First-principles data

| Compound | Functional | Remark | Result |
|---|---|---|---|
| a single Hf adatom at an A step (with a square microfacet) of Pd(111) | RPBE | the same calculation in r2SCAN+rVV10 missed its lab check on barriers; the adatom is metastable, as it's lower once it enters or rearranges the surface; the slab's magnetism may be an artefact | upper-terrace surface diffusion activation energy, hop mechanism 0.070 eV; barrier to adatom hopping along the ascending step edge, on the lower terrace side 0.604 eV; E_hop for descent over the step (from the upper edge) 1.299 eV; Ehrlich–Schwoebel barrier for hopping (step-descent saddle energy minus terrace saddle energy) 1.228 eV; Ea for step descent by exchange (initial state at the upper step edge) 0.185 eV; ΔEES for the exchange mechanism, ETS(descent) − ETS(terrace) 0.114 eV |
| Pt monomer at an A step (square microfacet) on Ti(0001) | r2SCAN+rVV10 | this method missed its lab check on barriers; the search for paths was incomplete | upper-terrace surface diffusion activation energy, hop mechanism 0.197 eV; barrier to adatom hopping along the ascending step edge, on the lower terrace side 0.489 eV; E_hop for descent over the step (from the upper edge) 1.263 eV; Ehrlich–Schwoebel barrier for hopping (step-descent saddle energy minus terrace saddle energy) 1.003 eV; Ea for step descent by exchange (initial state at the upper step edge) 0.316 eV; ΔEES for the exchange mechanism, ETS(descent) − ETS(terrace) 0.056 eV |
| one Cr adatom at the triangular-microfaceted B step of the Al(111) surface | RPBE | the same calculation in r2SCAN+rVV10 missed its lab check on barriers; the adatom is metastable, as it's lower once it enters or rearranges the surface; it may sink or react before it hops | upper-terrace surface diffusion activation energy, hop mechanism 0.029 eV; barrier to adatom hopping along the ascending step edge, on the lower terrace side 0.405 eV; E_hop for descent over the step (from the upper edge) 0.312 eV; Ehrlich–Schwoebel barrier for hopping (step-descent saddle energy minus terrace saddle energy) 0.243 eV; Ea for step descent by exchange (initial state at the upper step edge) 0.004 eV; ΔEES for the exchange mechanism, ETS(descent) − ETS(terrace) -0.065 eV |
| one Bi adatom at the triangular-microfaceted B step of the Au(111) surface | PBEsol | the same calculation in r2SCAN+rVV10 missed its lab check on barriers | upper-terrace surface diffusion activation energy, hop mechanism 0.111 eV; barrier to adatom hopping along the ascending step edge, on the lower terrace side 0.461 eV; E_hop for descent over the step (from the upper edge) 0.673 eV; Ehrlich–Schwoebel barrier for hopping (step-descent saddle energy minus terrace saddle energy) 0.398 eV; Ea for step descent by exchange (initial state at the upper step edge) 0.199 eV; ΔEES for the exchange mechanism, ETS(descent) − ETS(terrace) -0.076 eV |
| a single Mg adatom at a close-packed step of Ta(110) | r2SCAN+rVV10 | this method missed its lab check on barriers; the program warned about an electronic state; the slab's magnetism may be an artefact | upper-terrace surface diffusion activation energy, hop mechanism 0.113 eV; Ehrlich–Schwoebel barrier for hopping (step-descent saddle energy minus terrace saddle energy) 0.585 eV |
| In monomer at an A step (square microfacet) on Ir(111) | r2SCAN+rVV10 | this method missed its lab check on barriers | upper-terrace surface diffusion activation energy, hop mechanism 0.071 eV; barrier to adatom hopping along the ascending step edge, on the lower terrace side 0.524 eV; E_hop for descent over the step (from the upper edge) 0.024 eV; Ehrlich–Schwoebel barrier for hopping (step-descent saddle energy minus terrace saddle energy) 0.009 eV |